Crystal; Symmetry; Case; Method; Result
ScMnP; P63mc, No. 186; -; r2SCAN meta-GGA; E_f -0.81 eV per atom
CaAs2O6; P-31m; -; r2SCAN+rVV10; "shear modulus of elasticity 75 GPa; Young's modulus 190 GPa"
GdHSe2; Cmc21, No. 36; -; r2SCAN+rVV10; "max. atomic moment 6.98 Bohr magnetons; magnetization 0.00 T; FM stabilisation energy against the most favourable competing order -4 meV per magnetic atom"
CuSi2P3; Cmc21, No. 36; spin-restricted; r2SCAN meta-GGA; E_f -0.27 eV per atom
Na2Ag2Sn; Fdd2, No. 43; -; r2SCAN meta-GGA; cell volume per atom 25.2 Å³/atom
La2Ga3Si; P6/mmm, No. 191; -; r2SCAN meta-GGA; "mass density 6.16 g/cm^3; formation energy with respect to competing phases -9 meV per atom; cohesive energy (E_coh) 4.34 eV per atom; DOS at the Fermi level 0.38 per eV per atom"
Ca2AlOsO6; P21/c; -; r2SCAN meta-GGA; "mass density 6.05 g/cm^3; formation energy with respect to competing phases -20 meV per atom; cohesive energy (E_coh) 5.92 eV per atom"
CsLuCdS3; R3m, No. 160; -; r2SCAN meta-GGA; total magnetic moment per atom 0.00 μB per atom